Simulation summary

BaMgZnGe₂ (space group No. 119)
functional: r2SCAN
computed band gap: 0.0 eV